At the r2SCAN+rVV10 level, the (112) surface of BaSnS3 (space group Pnma) (outermost layer a half-occupied layer of S, subsurface a half-occupied layer of S and 2 S, from the bulk band edges) shows an ionization energy of 5.79 eV.
According to r2SCAN+U, the (010) surface of NbVO4 (space group C2/m) (ending in half a plane of NbVO4 over NbVO4, from the bulk band edges) has an ionization energy of 5.01 eV.
According to HSE06, the (110) surface of K4Ge(P2S6)2 (space group C2/c) (outermost layer S, subsurface K and 2 S, from the bulk band edges) has an ionization energy of 5.98 eV.
At the r2SCAN level, the (114) surface of CuGa3P2Se2 (space group P-4m2) (outermost layer CuGa3P2Se2, subsurface CuGa3P2Se2, from the bulk band edges) shows an ionization energy of 4.89 eV.
According to HSE06, the (210) surface of rock-salt MgS (space group Fm-3m) (ending in half a plane of MgS over MgS, from the bulk band edges) has an ionization energy of 6.06 eV.
At the HSE06 level, the (01-1) surface of SrZnCr(PO4)2 (space group P-1) (ending in 2 O over O and Cr, from the bulk band edges) shows an ionization energy of 5.85 eV.
According to r2SCAN+rVV10, the (010) surface of C14H16CuN6S2 (space group Cmc21) (outermost layer N, subsurface 2 H, from the bulk band edges) has an ionization energy of 5.80 eV.
According to HSE06, the (001) surface of Cd2Ge2AsP3 (space group C2) (outermost layer a half-occupied layer of As, subsurface Cd, from the bulk band edges) has an ionization energy of 4.88 eV.
At the r2SCAN level, the (010) surface of orthorhombic perovskite CaHfO3 (outermost layer CaO, subsurface O, from the bulk band edges) shows an ionization energy of 4.91 eV.
At the HSE06 level, the (100) surface of MgCd2Se3 (space group Imm2) (outermost layer MgCd2Se3, subsurface MgCd2Se3, from the bulk band edges) shows an ionization energy of 6.49 eV.
According to HSE06, the (100) surface of BaCu(SeO3)2 (space group C2/c) (ending in O over Se, from the bulk band edges) has an ionization energy of 6.95 eV.
According to HSE06, the (011) surface of CsUO2(SeO3)Cl (space group P21/c) (outermost layer Cl, subsurface O, from the bulk band edges) has an ionization energy of 8.10 eV.
According to HSE06, the (010) surface of Li3Sr2NbN4 (space group Pnnm) (ending in half a plane of N over half a plane of Sr, half a plane of N and Li2Nb, from the bulk band edges) has an ionization energy of 4.67 eV.
At the HSE06 level, the (010) surface of Ag3FeF8 (space group P1) (outermost layer F, subsurface F and Fe, from the bulk band edges) shows an ionization energy of 7.93 eV.
According to r2SCAN, the (100) surface of MgAs2 (space group I4122) (outermost layer 2 As, subsurface As, from the bulk band edges) has an ionization energy of 5.73 eV.
According to HSE06, the (11-20) surface of V3AsTe3 (space group P63/m) (outermost layer a half-occupied layer of As, subsurface V, from the bulk band edges) has an ionization energy of 5.01 eV.
At the r2SCAN+U level, the (10-1) surface of Co2B2O5 (space group P-1) (ending in O over Co, from the bulk band edges) shows an ionization energy of 6.08 eV.
According to r2SCAN, the (100) surface of Y3Cu3Sb4 (space group I-43d) (ending in half a plane of YCu over 2 Sb, from the bulk band edges) has an ionization energy of 4.24 eV.
At the r2SCAN level, the (110) surface of Ca3Ga2P4 (space group C2/c) (outermost layer P, subsurface Ga, from the bulk band edges) shows an ionization energy of 3.91 eV.
At the r2SCAN+U level, the (100) surface of SrNi2V2O8 (space group I41cd) (outermost layer V, subsurface O, from the bulk band edges) shows an ionization energy of 7.14 eV.
At the HSE06 level, the (010) surface of Be2PN3 (space group Cmc21) (outermost layer Be2PN3, subsurface Be2PN3, from the bulk band edges) shows an ionization energy of 7.39 eV.
At the r2SCAN+rVV10 level, the (111) surface of Cu2HgSiTe2Se2 (space group Fmm2) (outermost layer a half-occupied layer of Hg, subsurface Se, from the bulk band edges) shows an ionization energy of 4.90 eV.
According to HSE06, the (110) surface of Ca4BiPO (space group I4mm) (outermost layer a half-occupied layer of Ca, subsurface Ca2BiPO, from the bulk band edges) has an ionization energy of 2.75 eV.
According to r2SCAN, the (20-1) surface of In4Sn3O12 (space group P1) (outermost layer 2 O, subsurface 2 O and O, from the bulk band edges) has an ionization energy of 7.43 eV.
According to HSE06, the (010) surface of Y3CoO6 (space group Cmc21) (outermost layer 2 O, subsurface O and 3 Y, from the bulk band edges) has an ionization energy of 7.20 eV.
According to r2SCAN, the (010) surface of LaBN2 (space group P-1) (outermost layer N, subsurface B, from the bulk band edges) has an ionization energy of 5.02 eV.
According to r2SCAN, the (110) surface of RbCuCl3 (space group C2/c) (outermost layer RbCl, subsurface Rb, from the bulk band edges) has an ionization energy of 5.79 eV.
At the r2SCAN+rVV10 level, the (111) surface of orthorhombic GeS2 (space group Fdd2) (ending in S over S and 2 S, from the bulk band edges) shows an ionization energy of 6.47 eV.
At the HSE06 level, the (110) surface of AgPF6 (space group Fm-3m) (outermost layer 2 F, subsurface AgPF2, from the bulk band edges) shows an ionization energy of 8.90 eV.
According to HSE06, the (111) surface of Y2MgHfO6 (space group P21/c) (outermost layer O, subsurface 2 O, O and O, from the bulk band edges) has an ionization energy of 7.72 eV.
At the HSE06 level, the (010) surface of Ag2SiS3 (space group Cc) (ending in S over SiS, from the bulk band edges) shows an ionization energy of 6.22 eV.
According to HSE06, the (11-20) surface of Mg2ScTaO6 (space group R3) (ending in O over O and O, from the bulk band edges) has an ionization energy of 8.21 eV.